PBEsol run on α-quartz GeO2, V_O-Cl_O, in the lowest form on its migration path (remark: the pair may not be bound; a rival form or path lies close; depends on the cell's size; not checked against measurements) finished: ΔV_rel (q = +3, EF = EV) = -0.7 Å^3, V_rel (q = +3, EF = CBM) = 14.3 Å^3
HSE06 run on quartz (SiO2) (P3_221, No. 154), H_i-V_Si, in its lowest form at each charge (remark: depends on the cell's size; not checked against measurements) finished: ΔV_rel (q = +1, EF = EV) = -27.8 Å^3, V_rel (q = +1, EF = CBM) = -11.0 Å^3
r2SCAN run on alpha-Al2O3 (R-3c, No. 167), Cl_O-C_O, in its lowest form at each charge (remark: not checked against measurements) finished: relaxation volume in charge state 0 = 17.7 Å^3
DD-r²SCAN run on monoclinic HfO2 (P2_1/c, No. 14), Zr_Hf-S_O, in its lowest form at each charge (remark: not checked against measurements) finished: ΔV_rel (q = +2, EF = EV) = 6.4 Å^3, V_rel (q = +2, EF = CBM) = 8.9 Å^3, dE_f/dε_∥ ((001) biaxial strain, tension positive, charge state +2, EF = E_VBM) = -215 meV/%, strain derivative of the defect formation energy under uniaxial tension along [100], charge state +2, Fermi level at the VBM = -2 meV/%
DD-r²SCAN run on 4H-SiC (P6_3mc, No. 186), hydrogen in an interstitial position adjacent to a vanadium dopant on a silicon site, in its lowest form at each charge (remark: not checked against measurements) finished: ΔV_rel (q = +2, EF = EV) = 6.6 Å^3, V_rel (q = +2, EF = CBM) = 7.6 Å^3, dE_f/dε_∥ ((001) biaxial strain, tension positive, charge state +2, EF = E_VBM) = -260 meV/%, strain derivative of the defect formation energy under uniaxial tension along [100], charge state +2, Fermi level at the VBM = -104 meV/%
HSE06 run on C (Fd-3m, No. 227), Ge_C-Al_C, in its lowest form at each charge (remark: the pair may not be bound) finished: relaxation volume in charge state 0 = 19.1 Å^3, slope of the defect formation energy versus biaxial strain in the (001) plane (tensile positive) for charge state 0 = -990 meV/%, dE_f/dε for uniaxial stress ∥ [110] (ε > 0 in tension, q = 0, min. over orientations) = -604 meV/%, highest slope of formation energy vs. tensile strain among defect orientations, uniaxial stress along [110], charge 0 = -376 meV/%
DD-r²SCAN run on InP, W_In defect, in its lowest form at each charge finished: ΔV_rel (q = +1, EF = EV) = -7.2 Å^3, V_rel (q = +1, EF = CBM) = 6.9 Å^3, dE_f/dε_∥ ((001) biaxial strain, tension positive, charge state +1, EF = E_VBM) = 29 meV/%, strain derivative of the defect formation energy under uniaxial tension along [110], charge state +1, Fermi level at the VBM = 14 meV/%
HSE06 run on monoclinic ZrO2 (P2_1/c, No. 14), V_O-Nb_Zr, in its lowest form at each charge (remark: not checked against measurements) finished: relaxation volume in charge state 0 = -3.2 Å^3
HSEsol run on cubic Y2O3, Zr_Y-Ca_Y, in its lowest form at each charge (remark: not checked against measurements) finished: ΔV_rel (q = +1, EF = EV) = -4.0 Å^3, V_rel (q = +1, EF = CBM) = 0.3 Å^3
r2SCAN run on zinc-blende GaP (F-43m), interstitial vanadium (V, which isn't a vacancy), in the lowest form on its migration path (remark: not checked against measurements) finished: relaxation volume in charge state 0 = 8.5 Å^3
DD-r²SCAN run on GaN, Zn_Ga-O_N, in its lowest form at each charge (remark: not checked against measurements) finished: relaxation volume in charge state 0 = 1.5 Å^3, slope of the defect formation energy versus biaxial strain in the (001) plane (tensile positive) for charge state 0 = -35 meV/%, dE_f/dε for uniaxial stress ∥ [100] (ε > 0 in tension, q = 0, min. over orientations) = -13 meV/%, highest slope of formation energy vs. tensile strain among defect orientations, uniaxial stress along [100], charge 0 = -9 meV/%